- HfZrO4 (space group Pc), N on O's site next to Ti on Hf's site, an ordered alloy, in its lowest form at each charge: DFT-HSE06 (remark: not checked against measurements) transition level above the valence band top at a hydrostatic volume change of -1.5% (+3/+1) 2.019 eV, transition level above the valence band top at a hydrostatic volume change of +1.5% (+3/+1) 2.072 eV, transition level above the valence band top at -2% biaxial strain in the (001) plane (+3/+1) 1.961 eV, transition level above the valence band top at +2% biaxial strain in the (001) plane (+3/+1) 2.117 eV, transition level above the valence band top at -1% strain under uniaxial stress along [100] (+3/+1) 2.008 eV, transition level above the valence band top at +1% strain under uniaxial stress along [100] (+3/+1) 2.076 eV
- 4H-SiC, defect pair of Mg incorporated on the Si sublattice and P incorporated on the C sublattice (MgSi–PC), in its lowest form at each charge: DFT-HSE06 (remark: not checked against measurements) transition level above the valence band top at a hydrostatic volume change of -1.5% (0/-1) 0.926 eV, transition level above the valence band top at a hydrostatic volume change of +1.5% (0/-1) 0.905 eV, transition level above the valence band top at -2% biaxial strain in the (001) plane (0/-1) 0.877 eV, transition level above the valence band top at +2% biaxial strain in the (001) plane (0/-1) 0.810 eV, transition level above the valence band top at -1% strain under uniaxial stress along [100] in the most favourable orientation (0/-1) 0.872 eV, transition level above the valence band top at +1% strain under uniaxial stress along [100] in the most favourable orientation (0/-1) 0.900 eV
- monoclinic HfO₂ (space group P2₁/c), defect pair of S incorporated on the O sublattice and S incorporated on the O sublattice (SO–SO), in its lowest form at each charge: DFT-HSE06 (remark: the supercell may bias an open shell's anisotropy; not checked against measurements) transition level above the valence band top at a hydrostatic volume change of -1.5% (0/-1) 5.559 eV, transition level above the valence band top at a hydrostatic volume change of +1.5% (0/-1) 5.434 eV, transition level above the valence band top at -2% biaxial strain in the (001) plane (0/-1) 5.573 eV, transition level above the valence band top at +2% biaxial strain in the (001) plane (0/-1) 5.419 eV, transition level above the valence band top at -1% strain under uniaxial stress along [100] (0/-1) 5.562 eV, transition level above the valence band top at +1% strain under uniaxial stress along [100] (0/-1) 5.415 eV
- MgO, defect pair of F incorporated on the O sublattice and Ga incorporated on the Mg sublattice (FO–GaMg), in its lowest form at each charge: DFT-HSE06 (remark: the pair may not be bound; not checked against measurements) transition level above the valence band top at a hydrostatic volume change of -1.5% (+2/0) 4.768 eV, transition level above the valence band top at a hydrostatic volume change of +1.5% (+2/0) 4.635 eV, transition level above the valence band top at -2% biaxial strain in the (001) plane in the most favourable orientation (+2/0) 4.791 eV, transition level above the valence band top at +2% biaxial strain in the (001) plane in the most favourable orientation (+2/0) 4.566 eV, transition level above the valence band top at -1% strain under uniaxial stress along [110] in the most favourable orientation (+2/0) 4.702 eV, transition level above the valence band top at +1% strain under uniaxial stress along [110] in the most favourable orientation (+2/0) 4.629 eV
- β-Ga2O3 (space group C2/m), Zn on Ga's site next to Zn on Ga's site, in its lowest form at each charge: DFT-HSE06 (remark: the supercell may bias an open shell's anisotropy; its two charges lie on unlike sites or axes; not checked against measurements) transition level above the valence band top at a hydrostatic volume change of -1.5% (0/-1) 1.301 eV, transition level above the valence band top at a hydrostatic volume change of +1.5% (0/-1) 1.370 eV, transition level above the valence band top at -2% biaxial strain in the (001) plane (0/-1) 1.109 eV, transition level above the valence band top at +2% biaxial strain in the (001) plane (0/-1) 1.446 eV, transition level above the valence band top at -1% strain under uniaxial stress along [100] (0/-1) 1.266 eV, transition level above the valence band top at +1% strain under uniaxial stress along [100] (0/-1) 1.403 eV
- HfSiO4 (space group I41/amd), La on Hf's site next to interstitial H, in its lowest form at each charge: DFT-HSE06 (remark: the supercell may bias an open shell's anisotropy; not checked against measurements) transition level above the valence band top at a hydrostatic volume change of -1.5% (+2/+1) 0.144 eV, transition level above the valence band top at a hydrostatic volume change of +1.5% (+2/+1) 0.191 eV, transition level above the valence band top at -2% biaxial strain in the (001) plane (+2/+1) 0.220 eV, transition level above the valence band top at -1% strain under uniaxial stress along [100] in the most favourable orientation (+2/+1) 0.166 eV, transition level above the valence band top at +1% strain under uniaxial stress along [100] in the most favourable orientation (+2/+1) 0.141 eV
- alpha-quartz SiO₂, defect pair of Hf incorporated on the Si sublattice and interstitial O (Hf_{Si}–Oᵢ), in its lowest form at each charge: DFT-HSE06 (remark: the supercell may bias an open shell's anisotropy; depends on the cell's size; not checked against measurements) transition level above the valence band top at a hydrostatic volume change of -1.5% (-1/-2) 4.274 eV, transition level above the valence band top at a hydrostatic volume change of +1.5% (-1/-2) 4.173 eV, transition level above the valence band top at -2% biaxial strain in the (001) plane (-1/-2) 4.486 eV, transition level above the valence band top at +2% biaxial strain in the (001) plane (-1/-2) 3.924 eV, transition level above the valence band top at -1% strain under uniaxial stress along [100] in the most favourable orientation (-1/-2) 4.315 eV, transition level above the valence band top at +1% strain under uniaxial stress along [100] in the most favourable orientation (-1/-2) 4.147 eV
- α-quartz GeO₂, defect pair of Hf incorporated on the Ge sublattice and N incorporated on the O sublattice (HfGe–NO), in its lowest form at each charge: DFT-HSE06 (remark: the pair may not be bound; the supercell may bias an open shell's anisotropy; not checked against measurements) transition level above the valence band top at a hydrostatic volume change of -1.5% (+1/0) 2.164 eV, transition level above the valence band top at a hydrostatic volume change of +1.5% (+1/0) 2.103 eV, transition level above the valence band top at -2% biaxial strain in the (001) plane (+1/0) 2.177 eV, transition level above the valence band top at +2% biaxial strain in the (001) plane (+1/0) 2.067 eV, transition level above the valence band top at -1% strain under uniaxial stress along [100] in the most favourable orientation (+1/0) 2.168 eV, transition level above the valence band top at +1% strain under uniaxial stress along [100] in the most favourable orientation (+1/0) 2.152 eV
- Si, defect pair of a substitutional S atom and the N interstitial (S_{Si}–Nᵢ), in its lowest form at each charge: DFT-HSE06 transition level above the valence band top at a hydrostatic volume change of -1.5% (+1/0) 1.089 eV, transition level above the valence band top at a hydrostatic volume change of +1.5% (+1/0) 1.108 eV, transition level above the valence band top at -1% strain under uniaxial stress along [110] in the most favourable orientation (+1/0) 1.023 eV
- AlN, defect pair of Si incorporated on the Al sublattice and Ti incorporated on the Al sublattice (SiAl–TiAl), in its lowest form at each charge: DFT-HSE06 (remark: not checked against measurements) transition level above the valence band top at a hydrostatic volume change of -1.5% (0/-1) 5.555 eV, transition level above the valence band top at a hydrostatic volume change of +1.5% (0/-1) 5.474 eV, transition level above the valence band top at -2% biaxial strain in the (001) plane (0/-1) 5.723 eV, transition level above the valence band top at -1% strain under uniaxial stress along [100] in the most favourable orientation (0/-1) 5.556 eV, transition level above the valence band top at +1% strain under uniaxial stress along [100] in the most favourable orientation (0/-1) 5.476 eV
- GaN, defect pair of Cd incorporated on the Ga sublattice and P incorporated on the N sublattice (CdGa–PN), in its lowest form at each charge: DFT-HSE06 (remark: the pair may not be bound; its two charges lie on unlike sites or axes; not checked against measurements) transition level above the valence band top at a hydrostatic volume change of -1.5% (0/-1) 1.368 eV, transition level above the valence band top at a hydrostatic volume change of +1.5% (0/-1) 1.319 eV, transition level above the valence band top at -2% biaxial strain in the (001) plane (0/-1) 1.520 eV, transition level above the valence band top at +2% biaxial strain in the (001) plane (0/-1) 1.064 eV, transition level above the valence band top at -1% strain under uniaxial stress along [100] in the most favourable orientation (0/-1) 1.366 eV, transition level above the valence band top at +1% strain under uniaxial stress along [100] in the most favourable orientation (0/-1) 1.336 eV
- β-Si3N4 (space group P63/m), Mg on Si's site next to P on Si's site, in its lowest form at each charge: DFT-HSE06 (remark: the supercell may bias an open shell's anisotropy; not checked against measurements) transition level above the valence band top at a hydrostatic volume change of -1.5% (+1/0) 0.085 eV, transition level above the valence band top at a hydrostatic volume change of +1.5% (+1/0) 0.096 eV, transition level above the valence band top at -2% biaxial strain in the (001) plane (+1/0) 0.063 eV, transition level above the valence band top at +2% biaxial strain in the (001) plane (+1/0) 0.119 eV, transition level above the valence band top at -1% strain under uniaxial stress along [100] in the most favourable orientation (+1/0) 0.079 eV, transition level above the valence band top at +1% strain under uniaxial stress along [100] in the most favourable orientation (+1/0) 0.086 eV